Q: What does LDA give for V_Al^0 (next to 3 N) in GaAlNP (space group P3m1) (36-atom simulation cell, with respect to the elemental phases) (remark: doubtful: it includes the strain energy of another functional's geometry)?
A: The defect formation enthalpy ΔHf is 3.57 eV.

Q: What does r2SCAN give for V_Ga^0 (site 2 of 2) in Ga2In3As5 (space group Cm) (40-atom simulation cell, with respect to the elemental phases) (remark: doubtful)?
A: The defect formation enthalpy ΔHf is 3.48 eV.

Q: What does SCAN give for a neutral Te vacancy (next to 2 Bi) in BiSb3Te6 (space group Cm) (30-atom cell, from the pure elements) (remark: doubtful: it includes the strain energy of another functional's geometry)?
A: The defect formation enthalpy ΔHf is 0.99 eV.

Task: estimate the r2SCAN+rVV10 result for Se_i^0 in PdSe2 (palladium diselenide) (space group Pbca) (24-atom supercell, Se-rich conditions).
Answer: defect formation enthalpy ΔHf 3.30 eV

Q: What does LDA give for Mo_W^0 in W2Mo (space group P-3m1) (27-atom supercell, Mo-rich conditions) (remark: doubtful: it includes the strain energy of another functional's geometry)?
A: The defect formation enthalpy ΔHf is 0.01 eV.

Task: estimate the BLYP result for W_Mo^0 in WMoB (space group P3m1) (27-atom simulation cell, with respect to the elemental phases) (remark: doubtful: it includes the strain energy of another functional's geometry).
Answer: defect formation enthalpy ΔHf 0.06 eV

Q: What does PBE give for a neutral O vacancy (site 5 of 6) in Ga3AlO6 (space group Cm) (30-atom cell, from the pure elements)?
A: The defect formation enthalpy ΔHf is 5.27 eV.

Task: estimate the r2SCAN result for a neutral K vacancy in KTaO3 (space group Pm-3m) (40-atom cell, from the pure elements).
Answer: defect formation enthalpy ΔHf 4.93 eV